DFT results

| crystal | space group | system | method | remark | result |
|---|---|---|---|---|---|
| A15 Mo3Ir | - | - | r2SCAN meta-GGA | not checked against measurements; the lattice has imaginary phonons at 295 K in one or more functionals | open Fermi surface sheets as a percentage of total Fermi surface area 71 %; closed hole pocket share of the Fermi surface area 10 %; closed electron pockets, proportion of FS area 16 % |
| beta-gallium oxide | - | Ag atom occupying a Ga lattice site, on the Ga site with 6 O neighbours at a mean 2.00 Å, net spin 2 μB at charge 0 and 1 μB at charge -1 | DD-r²SCAN | the host also self-traps holes; such values missed their lab check | emission FWHM at 0 K for hole capture in charge state -1 0.51 eV |
| clean (110) face of SnO2 in the tetragonal rutile structure | - | etch step Cl2(g) → Cl (on 1 O) + Cl (on 1 Sn) (Cl2 breaking its Cl-Cl bond), 1.29 nm² cell | rev-vdW-DF2//r²SCAN+rVV10 | not checked against measurements; sensitive to the slab's thickness | reactant adsorption energy (negative if bound) -0.80 eV; ΔE (separated reactants → product) -1.13 eV |
| elementary step COH* → OH* + C* over Ru(0001) in the presence of 9.8 preadsorbed O* per nm² | - | 1.02 nm² cell | harmonic transition-state theory on rev-vdW-DF2 | this method missed its lab check on clean surfaces' barriers; the barrier may be too high, as the path starts above the reactants' lowest state | log10 of the forward rate constant in s⁻¹ at 200 °C -9.9; log10 of the forward rate constant in s⁻¹ at 300 °C -5.9; log10 of the forward rate constant in s⁻¹ at 400 °C -3.0; log₁₀(k_−1/s⁻¹), reverse step, per site with θ = 1 for each reacting adsorbate, T = 300 °C 3.3 |
| HfCl3(NH3) + Cl⁺ + 2e⁻ channel in the electron ionization of gas-phase HfCl4(NH3) | - | - | ωB97M-V//ωB97X-D3(BJ) | not checked against measurements | thermodynamic threshold (T = 0 K) 18.17 eV |
| hydrogen transfer from adsorbed CH3NH2 to the Si-terminated HfSi(210) surface (b < c < a setting) to form adsorbed CH2NH2 | - | - | r²SCAN+rVV10//rev-vdW-DF2 | not checked against measurements | ΔE of reaction with adsorbates at infinite separation 0.78 eV |
| Mo(110)-(2×1) with 0.5 ML of O in threefold hollow sites | - | surface Mo atom (bonded to O, H and 10 Mo; 1.2 Å below the adsorbate-free surface's top heavy atom) beside the adsorbed product of the step MeOH → OMe* + H* (MeOH dissociates at a bond to H), coverage 0.89 per nm² | PBEsol ΔSCF on r²SCAN+rVV10 geometries | the product may have lower forms | Mo 3d5/2 core-level binding energy (CLBE, Fermi-level reference, aligned to one measured peak) 228.04 eV; EB(Mo 3d5/2) − EB(substrate Mo 3d5/2) 0.15 eV |
| yttrium-doped wurtzite GaN (33.3% of cation sites) | - | (0001) film at -1% biaxial strain, one quasi-random Ga32Y16N48 cell | HSE06 on r²SCAN+rVV10 geometries | this method missed its lab check | calculated bandgap energy (counting any defect levels) 3.12 eV |
| an adlayer of chd on Rh(211) | - | 1.07 nm² cell, chd: 1,3-cyclohexadiene | rev-vdW-DF2 | - | work function at an adsorbate density of 3.7 nm⁻² 3.56 eV; layer-averaged Bader charge of the adsorbates at a surface density of 3.7 nm⁻² -0.26 e |
| NH on an amorphous SiO2 film surface with [OH] = 4.1 nm⁻² | - | coverage 0.69 per nm², intact | RPBE-D3//r²SCAN+rVV10 | the same calculation in r2SCAN+rVV10 missed its lab check; one small patch, and a learned potential made the glass; the surface is metastable, as it has a lower form; at best metastable, as a reacted form is lower in r2SCAN+rVV10 | energy of adsorption, negative when adsorption is favorable -0.33 eV |
| reaction Al(CH3O)* → Al* + CH3O* on Al-terminated Al3Ta(110) | - | - | rev-vdW-DF2 | this method puts whole depositions too far uphill | ΔE of reaction with adsorbates at infinite separation -0.31 eV |
| YAG (Y3Al5O12) | Ia-3d | Hf on Al's site, on the 16a site with 6 O neighbours at a mean 1.92 Å, in the growth that favours it most, with chemical potentials relative to the elements of -0.76 eV for Hf and -0.39 eV for Al | r²SCAN with HSE06 band edges | not checked against measurements | formation energy at the VBM for charge state +1 -4.22 eV; defect formation energy E^f for a mid-gap Fermi level -1.09 eV |
| F⁺ elimination from ReOF2⁺ in vacuum to yield ReOF | - | - | ωB97M-V//ωB97X-D3(BJ) | not checked against measurements; a ground state's spin is unsure | dissociation energy (T = 0 K) 13.17 eV |
| borosilicate glass (BSG) with 4 B atoms per 15 Si atoms (Si30B8O72 cell) | - | reaction Si-O + HF → Si-F + H-O of one molecule with one Si-O bond, at one 1.63 Å bond picked as typical, with the attacked Si bonded to 4 O, and the leaving O to 2 Si at an angle of 126° to the bond | r²SCAN on r²SCAN+rVV10 geometries | the same calculation in r2SCAN+rVV10 missed its lab check on reaction energies; the glass is a bond-switching model | ΔrE relative to the infinitely separated molecule and glass, negative if exoergic 0.37 eV |
| tetragonal HfO2 (P42/nmc) with cation sites 6.25% occupied by Si and O sites 1.56% vacant, uncompensated | - | stress-free, one quasi-random Hf30Si2O63 cell | r²SCAN+rVV10 | the tetragonal cell is distorted, and is tetragonal only on average | mean net Bader charge of Si 3.31 e; mean net Bader charge of Hf 2.70 e; mean net Bader charge of O -1.39 e |
| reaction CoCp2* + H* → Co(Cp)* + CpH* on Al/Co-terminated CoAl(110) | - | - | harmonic transition-state theory on optB88-vdW//rev-vdW-DF2 | the same calculation in rev-vdW-DF2 missed its lab check on barriers; the path may rise further; a lower path, on which other bonds change too, may exist; only an estimate, as no saddle converged | log₁₀(k_−1/s⁻¹), reverse step, per site with θ = 1 for each reacting adsorbate, T = 300 °C -10.7 |
| polar orthorhombic (Pca21) Hf0.5Zr0.5O2 with Ca on 3.12% of the cation sites and compensating vacancies on 1.56% of the O sites | - | clamped to the polar phase's (111) plane at +3% biaxial strain, in its own lowest orientation, one quasi-random Zr16Hf15CaO63 cell | r²SCAN+rVV10 | not checked against measurements | min(apc, bpc, cpc) 5.111 Å; second-longest pseudocubic lattice parameter 5.128 Å; longest pseudocubic lattice constant 5.316 Å |
| amorphous InGaZnO4 of low density (4.75 g/cm³) | - | O atom (bonded to 2 In and 1 Ga at 1.83 to 2.21 Å), defect-free, quenched sample 8 | r²SCAN with semicore states | such values missed their lab check; a learned potential made the glass | oxygen-17 quadrupolar coupling C_Q 5.24 MHz |
| GaF3(01-12) at its fivefold site | - | top Ga atom (originally bonded to 5 F) carrying 2 I (the surface has 2 F fewer), 2.01 nm² cell | r²SCAN+rVV10 | a state may be metastable | Bader charge of the Ga atom 1.93 e; Q_Bader(ligands, total) -0.55 e; Δz(Ga), outward positive 0.28 Å; shortest bond distance from the Ga atom to the surface 1.87 Å; number of unbroken bonds between the Ga atom and the surface 4 |
| CuAu-type InGaAs2 | - | antisite Ga on the As sublattice, net spin 0 μB at charge 0 and 1 μB at charge -1 | r2SCAN meta-GGA | one charge would lose its carrier to a band; this method missed its lab check | (0/1-) level relative to the valence band maximum 0.38 eV; (0/1-) level's depth below the conduction band minimum -0.08 eV |
| gas-phase dissociation SbH2Et⁻ → SbH2 + C2H5⁻ | - | - | ωB97M-V//ωB97X-D3(BJ) | not checked against measurements; the ion is at best metastable | dissociation energy (T = 0 K) 1.75 eV |
| Zr3O | R-3c, no. 167 | - | r²SCAN+rVV10//rev-vdW-DF2 | not checked against measurements | formation energy -1.57 eV/atom |
| the gas-phase dissociation GeF3Br⁻ → GeF2Br + F⁻ | - | - | ωB97M-V//ωB97X-D3(BJ) | not checked against measurements | dissociation energy (T = 0 K) 3.68 eV |
| sublimation Zn4(dmae)4(Et)4(s) → Zn4(dmae)4(Et)4(g) | - | molecular crystal, space group P21/c, 4 formula units per primitive cell, an ordered model of a disordered crystal | rev-vdW-DF2 | this method missed its lab check on differences between like compounds; this functional's sublimation energies depend on the pseudopotentials | magnitude of the static lattice energy (vibrations neglected) 162.8 kJ mol⁻¹; ΔH_sub(298 K) estimated as ΔE_static − 2RT 157.8 kJ mol⁻¹; intermolecular cohesive energy (molecules fixed in their crystal conformation) 173.1 kJ mol⁻¹; negative of the monomer deformation energy in the crystal (−E_def) -10.4 kJ mol⁻¹ |
| the gas-phase reaction WF6 + SiCl(OSiH3)3 → WClF5 + SiF(OSiH3)3 | - | second reactant: a molecular model of a chloride; surface modeled: silica | ωB97M-V//ωB97X-D3(BJ) | not checked against measurements | enthalpic barrier at 298 K from infinitely separated reactants along the singlet reaction path 116.4 kJ mol⁻¹ |
| 0.8 HF/nm² adsorbed on hydroxylated monoclinic ZrO2(-111) with an initial bridging-OH coverage of 4.5 nm⁻² | - | reaction HF(g) → HF(surface, split or whole), 1.33 nm² cell | rev-vdW-DF2//r²SCAN+rVV10 | not checked against measurements; a rebuilt layer, which a real surface needn't reach | integral reaction energy at this coverage, averaged from zero coverage -1.64 eV |
| freestanding Hf0.5Zr0.5O2 membrane with (100) faces and 6 cation layers, derived from the polar oIII polymorph (Pca2_1) | - | polar axis c, Hf and Zr in alternate planes, with 1 × (O replaced by 2 Cl) on each face per 26 Å² cell | HSE06 on r²SCAN+rVV10 geometries | not checked against measurements; the k-mesh can miss a band edge | ionization energy at the positive polar face 8.65 eV; ionization potential (IP) of the negative polar face 8.98 eV; electron affinity of the positive polar surface 4.40 eV; EA (negative polar face) 4.74 eV; calculated bandgap energy (counting any surface states) 4.24 eV |
| the gas-phase dissociative ionization e⁻ + Ru(allyl)I(CO) → RuI(CO)⁺ + allyl + 2 e⁻ | - | - | r²SCAN-D4//ωB97X-D3(BJ) | not checked against measurements | thermodynamic threshold (T = 0 K) 11.36 eV |
| amorphous In-Ga-Zn oxide (In:Ga:Zn = 1:1:2) | - | Ga atom (bonded to 4 O at 1.82 to 1.90 Å), defect-free, quenched sample 6 | r²SCAN with semicore states | such values missed their lab check; a learned potential made the glass | ⁷¹Ga C_Q -25.6 MHz |
| V2Al5Ge5 | Cmcm, no. 63 | r2SCAN structure, axes a < c < b | r2SCAN meta-GGA | - | G/A (ballistic) across (111) 0.230 ×10¹⁵ S/m² |
| CH3CH2CH adsorbed on Si-terminated PtSi(011) (axes b < a < c) | - | - | rev-vdW-DF2 | - | shortest interfacial C–Si bond, adsorbate C to surface Si 1.82 Å; shortest interfacial C–Pt bond, adsorbate C to surface Pt 2.44 Å; maximum C–H bond distance in the adsorbate 1.11 Å; longest carbon-carbon bond length in the adsorbate 1.53 Å |
| TiN (100), bare | - | reaction [C5H7O2]* + MoCp2H2 → H* + [C5H7O2]MoH(C5H5)2* (MoCp2H2 = bis(cyclopentadienyl)dihydridomolybdenum) at a full inhibitor layer of acetylacetone (enol) (bound by Hacac → C5H7O2* + ½ H2; 3.4 per nm²), 1.78 nm² cell, gas at 10 Pa | transition-state theory on optB88-vdW//r²SCAN+rVV10 | not checked against measurements; a structure isn't fully relaxed; from a constrained structure, not a true saddle; with estimated vibrations | log10 of the surface reaction rate constant relative to the adsorbed state, k in s⁻¹, T = 250 °C -45.6 |